Calculated properties

Compound  Symmetry  Case  Method  Result  experiment
cubic PbGe  F-43m  -  PET-MAD-S 1.6 (machine-learned potential)  total-energy difference E − E_I-4m2 -108.5 meV/atom  -
orthorhombic CdZnMn4O8  F222  under biaxial strain of +3% in the (001) plane, other dimensions fixed  PBEsol  largest local spin magnetic moment μ_spin 3.110 μB; strain energy per atom 18.61 meV/atom; ⟨σ_∥⟩ (tension positive) 9.074 GPa  -
tetragonal yttrium niobate (YNbO4)  P-4m2  -  PBE0@PBE  calculated E_g 4.47 eV  YNbO4 (C2/c): optical gap 4.3 eV (luminescence excitation spectrum)
trigonal PbTiCSn  P3m1  -  rev-vdW-DF2  ρ 7.489 g/cm3; average nearest-neighbor distance ⟨d_NN⟩ 2.362 angstrom; unit cell dimension a 3.428 angstrom; unit-cell edge length c 25.22 angstrom; average distance from the Ti site to its first coordination shell 2.016 angstrom  -